First-principles data

r²SCAN gives a Ga atom (bonded to 4 O; 3.07 Å from the defect) at interstitial H (charge -1; as a hydroxyl; nearest metals In at 2.6 Å, In at 2.6 Å, Ga at 2.7 Å, Ga at 2.8 Å and In at 2.8 Å) in low-density a-InGaZnO4 model with ρ = 5.24 g·cm⁻³ (remark: such values missed their lab check; a learned potential made the glass; metals trap two of the electrons, and in HSE06 such forms are almost never as stable as charge +1) a ⁷¹Ga quadrupole coupling constant (C_Q) of 20.9 MHz and a ηQ of 0.27.